DFT results

According to TPSS, wurtzite beryllia (P6$_3$mc, hexagonal) (+3.38% shear strain between [0001] and [11-20]) has a strain energy E$_s$ of 3.412 meV atom⁻¹ and a shear component of the stress tensor of 4.615 GPa.
At the MACE-MPA-0 (machine-learned potential) level, MgZn$_5$O$_6$ (R3, rhombohedral) (-2% biaxial strain in the (0001) plane) shows a strain energy E$_s$ of 6.764 meV atom⁻¹ and an avg. in-plane stress (+ = tension) of -4.481 GPa.
At the PBE level, NaMo$_3$Se$_3$ (P6$_3$/m, hexagonal) (-1.5% biaxial strain in the (11-20) plane) shows a strain energy E$_s$ of 4.596 meV atom⁻¹ and an avg. in-plane stress (+ = tension) of -2.182 GPa.
At the GFN1-xTB (tight binding) level, titania (Fd-3m, cubic) (+1.5% biaxial strain in the (001) plane) shows a strain energy E$_s$ of 1.674 meV atom⁻¹ and an avg. in-plane stress (+ = tension) of 0.842 GPa.
At the PBE+D3(BJ) level, Al2PCl2Br (P2/m) (+3% shear strain between [001] and [010]) shows a strain energy E$_s$ of 0.649 meV atom⁻¹.
At the PET-MAD-S 1.6 (machine-learned potential) level, GaAl$_6$As$_7$ (R3m, rhombohedral) (+2.25% shear strain between [0001] and [1-100]) shows a strain energy E$_s$ of 1.248 meV atom⁻¹ and a shear component of the stress tensor of 0.790 GPa.
According to PBE, monoclinic AgAlMo2O8 (P2) (-1.5% biaxial strain in the (001) plane) has a strain energy E$_s$ of 3.275 meV atom⁻¹ and an avg. in-plane stress (+ = tension) of -2.852 GPa.
At the MACE-MPA-0 (machine-learned potential) level, YTaCu$_2$Si$_4$ (P4mm, tetragonal) (+2.4% biaxial strain in the (110) plane) shows a strain energy E$_s$ of 14.37 meV atom⁻¹ and an avg. in-plane stress (+ = tension) of 5.738 GPa.
According to Stillinger-Weber (force field), Zn$_5$S$_2$Se$_2$Te (I-4m2, tetragonal) (+3% uniaxial strain along [001]) has a strain energy E$_s$ of 3.991 meV atom⁻¹ and an axial stress under uniaxial loading (tensile positive) of 1.861 GPa.
According to MACE-MPA-0 (machine-learned potential), GeSi$_3$ (Pmn2$_1$, orthorhombic) (+1.5% biaxial strain in the (001) plane) has a strain energy E$_s$ of 3.590 meV atom⁻¹ and an avg. in-plane stress (+ = tension) of 1.811 GPa.
According to BKS (force field), silicon dioxide (C222$_1$, orthorhombic) (+3% uniaxial strain along [001]) has a strain energy E$_s$ of 3.106 meV atom⁻¹ and an axial stress under uniaxial loading (tensile positive) of 2.038 GPa.
According to EAM (force field), PdAu (R-3m, rhombohedral) (-0.5% biaxial strain in the (0001) plane) has a strain energy E$_s$ of 0.563 meV atom⁻¹ and an avg. in-plane stress (+ = tension) of -1.154 GPa.
According to PBEsol, a two-dimensional structure of BiSbSeTe$_2$ (+2% biaxial strain in its plane) has a strain energy E$_s$ of 5.576 meV atom⁻¹ and an avg. in-plane σ$_{2D}$ (tension > 0) of 1.510 N/m.
At the MACE-MPA-0 (machine-learned potential) level, Na$_2$BiSbO$_6$ (R3, rhombohedral) (+1% biaxial strain in the (0001) plane) shows a strain energy E$_s$ of 2.029 meV atom⁻¹ and an avg. in-plane stress (+ = tension) of 2.250 GPa.
At the PET-OMat-S (machine-learned potential) level, Hf$_4$N$_3$ (I4/mmm, tetragonal) (+1.5% uniaxial strain along [001]) shows a strain energy E$_s$ of 2.963 meV atom⁻¹ and an axial stress under uniaxial loading (tensile positive) of 4.783 GPa.
According to rigid-ion Morse (force field), ScAlO3 (R3c) (+1.2% uniaxial strain along [11-20]) has a strain energy E$_s$ of 1.382 meV atom⁻¹ and an axial stress under uniaxial loading (tensile positive) of 3.683 GPa.
According to rigid-ion Morse (force field), Sc$_2$GeSiO$_7$ (Cm, monoclinic) (-1.5% biaxial strain in the (001) plane) has a strain energy E$_s$ of 3.684 meV atom⁻¹ and an avg. in-plane stress (+ = tension) of -3.323 GPa.
At the PET-MAD-S 1.6 (machine-learned potential) level, PtNi$_3$Si$_4$ (Pm, monoclinic) (+1% biaxial strain in the (001) plane) shows a strain energy E$_s$ of 2.060 meV atom⁻¹ and an avg. in-plane stress (+ = tension) of 2.525 GPa.
According to PBEsol, GaAlN$_2$ (R3m, rhombohedral) (-1.5% uniaxial strain along [11-20]) has a strain energy E$_s$ of 2.355 meV atom⁻¹ and an axial stress under uniaxial loading (tensile positive) of -4.585 GPa.
At the EAM (force field) level, Fe$_3$Pt$_4$Ni$_5$ (Amm2, orthorhombic) (+3% biaxial strain in the (010) plane) shows a strain energy E$_s$ of 18.28 meV atom⁻¹ and an avg. in-plane stress (+ = tension) of 7.992 GPa.
At the PET-OMAD-S (machine-learned potential) level, ZrTiSn$_2$S$_8$ (C2/m, monoclinic) (-1.2% biaxial strain in the (001) plane) shows a strain energy E$_s$ of 1.952 meV atom⁻¹ and an avg. in-plane stress (+ = tension) of -1.221 GPa.
According to EAM (force field), W$_2$Ag (Fmmm, orthorhombic) (+1.5% uniaxial strain along [100]) has a strain energy E$_s$ of 2.913 meV atom⁻¹ and an axial stress under uniaxial loading (tensile positive) of 3.698 GPa.
At the PET-MAD-S 1.6 (machine-learned potential) level, CuInSn2P4 (I-4) (+2.4% uniaxial strain along [001], other dimensions held) shows a strain energy E$_s$ of 4.048 meV atom⁻¹ and an axial stress under uniaxial loading (tensile positive) of 2.285 GPa.
At the r2SCAN level, zinc sulphide (P3m1, trigonal) (-1.2% biaxial strain in the (0001) plane) shows a strain energy E$_s$ of 2.957 meV atom⁻¹ and an avg. in-plane stress (+ = tension) of -1.956 GPa.
At the r2SCAN level, zirconium dioxide (Pca2$_1$, orthorhombic) (+2% biaxial strain in the (001) plane) (remark: doubtful) shows a strain energy E$_s$ of 10.88 meV atom⁻¹.
According to PBE, Nb$_2$WRuO$_8$ (Cmm2, orthorhombic) (+2% biaxial strain in the (001) plane) has a strain energy E$_s$ of 11.82 meV atom⁻¹ and an avg. in-plane stress (+ = tension) of 8.441 GPa.
At the EAM (force field) level, Fe$_3$Co$_2$Ni (Cmmm, orthorhombic) (+3% biaxial strain in the (001) plane) (remark: doubtful: it relaxed to a cell whose proportions differ from the given one's by over 8%) shows a strain energy E$_s$ of 6.833 meV atom⁻¹ and an avg. in-plane stress (+ = tension) of 3.429 GPa.
At the MACE-MPA-0 (machine-learned potential) level, Zr$_5$Te$_2$Se$_2$ (C2/m, monoclinic) (+1% biaxial strain in the (100) plane) shows a strain energy E$_s$ of 1.572 meV atom⁻¹ and an avg. in-plane stress (+ = tension) of 1.045 GPa.
At the PET-OMat-S (machine-learned potential) level, hafnium titanate (Cm, monoclinic) (+2% uniaxial strain along [010]) shows a strain energy E$_s$ of 3.189 meV atom⁻¹ and an axial stress under uniaxial loading (tensile positive) of 3.829 GPa.
According to PBEsol+D3(BJ), GeSiO$_4$ (C222$_1$, orthorhombic) (+3% biaxial strain in the (001) plane, other dimensions held) has a strain energy E$_s$ of 2.676 meV atom⁻¹ and an avg. in-plane stress (+ = tension) of 1.530 GPa.
At the PBEsol level, L12 NiAu$_3$ (+3% uniaxial strain along [110]) shows a strain energy E$_s$ of 2.785 meV atom⁻¹ and an axial stress under uniaxial loading (tensile positive) of 1.709 GPa.
According to GFN1-xTB (tight binding), Ge$_2$Si (Pmn2$_1$, orthorhombic) (-4.5% uniaxial strain along [001], other dimensions held) has a strain energy E$_s$ of 17.04 meV atom⁻¹ and an axial stress under uniaxial loading (tensile positive) of -5.215 GPa.